Calculated properties

AMSET (on r2SCAN's bands) run on ZnBe2Te3 (Cc) finished: mobility of electrons in the cell = 168.0 cm²/(V s), mobility of holes in the cell = 145.9 cm²/(V s)
AMSET (on r2SCAN's bands) run on Ba3In2O6 (I4/mmm), light: lamp, lifetime: 1, gap: HSE06, bands: semilocal, shift: 0.14 (remark: with an input set by hand) finished: mobility of electrons in the cell = 37.0 cm²/(V s), mobility of holes in the cell = 9.0 cm²/(V s)
AMSET (on r2SCAN's bands) run on YInSe3 (R3m) finished: mobility of electrons in the cell = 120.6 cm²/(V s), mobility of holes in the cell = 19.7 cm²/(V s)
AMSET (on r2SCAN's bands) run on cubic In₃AlSb₄ (P4̄3m, no. 215) finished: mobility of electrons in the cell = 11601 cm²/(V s), mobility of holes in the cell = 282.1 cm²/(V s)
AMSET (on r2SCAN's bands) run on BaTe3 (P-421m) finished: mobility of electrons in the cell = 22.4 cm²/(V s), mobility of holes in the cell = 7.7 cm²/(V s)
AMSET (on r2SCAN's bands) run on half-Heusler TiPdSn (F4̄3m, no. 216) finished: mobility of electrons in the cell = 109.2 cm²/(V s), mobility of holes in the cell = 53.6 cm²/(V s)
AMSET (on r2SCAN's bands) run on Ca3UAs4 (I4/mmm) finished: mobility of electrons in the cell = 5.8 cm²/(V s), mobility of holes in the cell = 12.7 cm²/(V s)
AMSET (on r2SCAN's bands) run on tetragonal Cd₄BeTe₅ (I4̄, no. 82) finished: mobility of electrons in the cell = 451.9 cm²/(V s), mobility of holes in the cell = 50.7 cm²/(V s)
AMSET (on r2SCAN's bands) run on monoclinic Cd₂SbAs₂Cl (C2/c, no. 15) finished: mobility of electrons in the cell = 70.1 cm²/(V s), mobility of holes in the cell = 40.0 cm²/(V s)
AMSET (on r2SCAN+U's bands) run on n = 2 Ruddlesden–Popper Sr₃Ti₂O₇ finished: mobility of electrons in the cell = 71.6 cm²/(V s), mobility of holes in the cell = 12.4 cm²/(V s)
AMSET (on r2SCAN's bands) run on monoclinic Bi₂InSe₄I (C2/m, no. 12) finished: mobility of electrons in the cell = 54.1 cm²/(V s), mobility of holes in the cell = 5.9 cm²/(V s)
AMSET (on r2SCAN's bands) run on orthorhombic CdSb₂O₅ (Pbca, no. 61) finished: mobility of electrons in the cell = 51.4 cm²/(V s), mobility of holes in the cell = 2.7 cm²/(V s)
AMSET (on r2SCAN's bands) run on triclinic RuSi₄P₄ (P1, no. 1), light: lamp, lifetime: 1, gap: HSE06, bands: semilocal, shift: -0.32 (remark: with an input set by hand) finished: mobility of electrons in the cell = 401.4 cm²/(V s), mobility of holes in the cell = 93.5 cm²/(V s)
AMSET (on r2SCAN's bands) run on rhombohedral InGeTe₃ (R3̄, no. 148), light: 638, lifetime: 1, gap: HSE06, bands: semilocal finished: mobility of electrons in the cell = 148.0 cm²/(V s), mobility of holes in the cell = 168.9 cm²/(V s)
AMSET (on r2SCAN's bands) run on In4GeS4 (Pa-3) finished: mobility of electrons in the cell = 368.2 cm²/(V s), mobility of holes in the cell = 21.9 cm²/(V s)
AMSET (on r2SCAN's bands) run on rock-salt GaN (Fm-3m) finished: mobility of electrons in the cell = 662.7 cm²/(V s), mobility of holes in the cell = 114.0 cm²/(V s)
AMSET (on r2SCAN's bands) run on tetragonal Ag₂BeSiTe₄ (I4̄, no. 82) finished: mobility of electrons in the cell = 241.9 cm²/(V s), mobility of holes in the cell = 223.2 cm²/(V s)
AMSET (on r2SCAN's bands) run on monoclinic Cs₂In₂As₂O (C2/m, no. 12) finished: mobility of electrons in the cell = 82.3 cm²/(V s), mobility of holes in the cell = 8.8 cm²/(V s)
AMSET (on r2SCAN's bands) run on LiGe3SbTe5 (R3m) finished: mobility of electrons in the cell = 185.7 cm²/(V s), mobility of holes in the cell = 116.9 cm²/(V s)
AMSET (on r2SCAN's bands) run on LiPbCl3 (R3c) finished: mobility of electrons in the cell = 1.6 cm²/(V s), mobility of holes in the cell = 0.9 cm²/(V s)
AMSET (on r2SCAN's bands) run on Ga3AlSe4 (P63mc) finished: mobility of electrons in the cell = 91.2 cm²/(V s), mobility of holes in the cell = 77.4 cm²/(V s)
AMSET (on r2SCAN's bands) run on Sc2TeSe2 (Fddd), light: lamp, lifetime: 1, gap: HSE06, bands: semilocal finished: mobility of electrons in the cell = 70.4 cm²/(V s), mobility of holes in the cell = 135.1 cm²/(V s)
AMSET (on r2SCAN's bands) run on monoclinic CsY₃Cu₂Te₆ (C2/m, no. 12) finished: mobility of electrons in the cell = 19.4 cm²/(V s), mobility of holes in the cell = 37.0 cm²/(V s)
AMSET (on r2SCAN's bands) run on orthorhombic cadmium diphosphide finished: mobility of electrons in the cell = 65.6 cm²/(V s), mobility of holes in the cell = 85.4 cm²/(V s)
AMSET (on r2SCAN's bands) run on red zinc diphosphide finished: mobility of electrons in the cell = 157.8 cm²/(V s), mobility of holes in the cell = 198.3 cm²/(V s)
AMSET (on r2SCAN's bands) run on tetragonal In₂TeS₂ (I4₁md, no. 109) finished: mobility of electrons in the cell = 98.8 cm²/(V s), mobility of holes in the cell = 4.3 cm²/(V s)
AMSET (on r2SCAN's bands) run on Mg2Cd2Te3Se (Cmm2), light: 638, lifetime: 1, gap: HSE06, bands: semilocal finished: mobility of electrons in the cell = 231.8 cm²/(V s), mobility of holes in the cell = 21.3 cm²/(V s)
AMSET (on r2SCAN's bands) run on rhombohedral Mg₄ZnSe₅ (R3m, no. 160) finished: mobility of electrons in the cell = 190.1 cm²/(V s), mobility of holes in the cell = 17.7 cm²/(V s)
AMSET (on r2SCAN's bands) run on Sr3Ga2O6 (I4/mmm) finished: mobility of electrons in the cell = 64.0 cm²/(V s), mobility of holes in the cell = 11.6 cm²/(V s)
AMSET (on r2SCAN's bands) run on monoclinic La₅O₂NS₄ (C2/m, no. 12) finished: mobility of electrons in the cell = 5.1 cm²/(V s), mobility of holes in the cell = 3.9 cm²/(V s)
AMSET (on r2SCAN's bands) run on TiSn7O16 (Immm) finished: mobility of electrons in the cell = 219.1 cm²/(V s), mobility of holes in the cell = 15.9 cm²/(V s)
AMSET (on r2SCAN's bands) run on tetragonal MgHg₂Cd₂Te₅ (I4̄m2, no. 119), light: lamp, lifetime: 1, gap: HSE06, bands: semilocal finished: mobility of electrons in the cell = 675.8 cm²/(V s), mobility of holes in the cell = 33.3 cm²/(V s)